DFT results

compound	symmetry	system	functional	remark	result
Pt2B	P63/mmc	Li substituting for Pt, 25% Li	PBEsol	-	density of states within about 0.4 eV of the Fermi level 0.420 states/eV per atom
La2Ir4GaSi3	P-4m2	neutral Si vacancy (5-fold site), 30-atom cell	r²SCAN	-	density of states within about 0.4 eV of the Fermi level 0.456 states/eV per atom
CoNiCu2	P3m1	Ga incorporated on the Ni sublattice (next to 3 Co, 3 Cu and 6 Ni), 25% Ga doping	PBEsol	-	density of states within about 0.4 eV of the Fermi level 0.748 states/eV per atom; spin polarisation near the Fermi level -27.01 %; net spin moment of the cell 6.517 μB; largest spin moment on one atom 1.691 μB
La6As3TeSe2	P-1	neutral La-site vacancy (next to 3 As, 1 Se and 2 Te), periodic cell with 36 atoms	BEEF-vdW	-	density of states within about 0.4 eV of the Fermi level 0.435 states/eV per atom
Pd3NiSn6	P2_1/c	-	HISS	-	density of states within about 0.4 eV of the Fermi level 0.313 states/eV per atom
W2Mo13	P-1	neutral Mo-site vacancy (site 5 of 7), periodic cell with 30 atoms	HSE03	-	density of states within about 0.4 eV of the Fermi level 0.520 states/eV per atom
HfZrMoGe2	Cmmm	-	v2-sregTM	-	density of states within about 0.4 eV of the Fermi level 0.353 states/eV per atom
Hf4FePt	P4/mcc	Ni substituting for Fe, 1 in 4	HISS	-	density of states within about 0.4 eV of the Fermi level 0.704 states/eV per atom
Ba2MgGa3Al4	P-4m2	neutral Al-site vacancy (site 3 of 3), periodic cell with 30 atoms	HSE06	-	density of states within about 0.4 eV of the Fermi level 0.293 states/eV per atom
LaZnAl2Si	I4mm	neutral Si antisite on the Zn site, periodic cell with 25 atoms	AM05	-	density of states within about 0.4 eV of the Fermi level 0.431 states/eV per atom
Mg2Pt3Si	R-3m	neutral Mg-site vacancy, periodic cell with 24 atoms	LDA	-	density of states within about 0.4 eV of the Fermi level 0.277 states/eV per atom
LiTcF6	Fm-3m	neutral Li-site vacancy, periodic cell with 32 atoms	PBEsol	-	density of states within about 0.4 eV of the Fermi level 1.013 states/eV per atom
Nb3CN2	P-6m2	neutral Nb vacancy (site 3 of 3), 48-atom cell	r2SCAN+SOC	-	density of states within about 0.4 eV of the Fermi level 0.344 states/eV per atom
Au6Zn8Sn	R-3	neutral Sn interstitial, periodic cell with 30 atoms	PBEsol	-	density of states within about 0.4 eV of the Fermi level 0.236 states/eV per atom
YRuSi	P4/nmm	neutral Si-site vacancy, periodic cell with 24 atoms	HSE06	-	density of states within about 0.4 eV of the Fermi level 0.546 states/eV per atom
neptunium trihydride	P-3m1	Y incorporated on the Np sublattice, 1/12 substitution	r²SCAN	-	density of states within about 0.4 eV of the Fermi level 0.364 states/eV per atom; spin polarisation near the Fermi level 5.94 %; net spin moment of the cell 3.944 μB; largest spin moment on one atom 3.583 μB
trivanadium tetrasulfide	P6_3/m	-	r2SCAN+D3(BJ)	-	density of states within about 0.4 eV of the Fermi level 0.484 states/eV per atom
WPt8	I4/mmm	-	PBEsol	-	density of states within about 0.4 eV of the Fermi level 0.822 states/eV per atom
Ti13Nb3	Amm2	Ta incorporated on the Ti sublattice (site 1 of 7), 1/26 substitution	r²SCAN	-	density of states within about 0.4 eV of the Fermi level 1.309 states/eV per atom
TaWSi	P-62m	-	WC	-	density of states within about 0.4 eV of the Fermi level 0.373 states/eV per atom
FeCo11Ni3Cu3	P31m	intermediate defect pair	HISS	doubtful: the run may have ended in a false, metastable or unconverged electronic or spin state	density of states within about 0.4 eV of the Fermi level 0.264 states/eV per atom; spin polarisation near the Fermi level -24.02 %; net spin moment of the cell 53.69 μB; largest spin moment on one atom 3.390 μB
Y8CN3	R-3m	La substituting for Y (next to 3 N), 1 in 32	r²SCAN	-	density of states within about 0.4 eV of the Fermi level 0.701 states/eV per atom
YZr5Ti6Ir6	P-1	far pair	MS-B86bl	-	density of states within about 0.4 eV of the Fermi level 0.766 states/eV per atom
VPd2NiGe2	P21/m	-	r²SCAN	-	density of states within about 0.4 eV of the Fermi level 0.589 states/eV per atom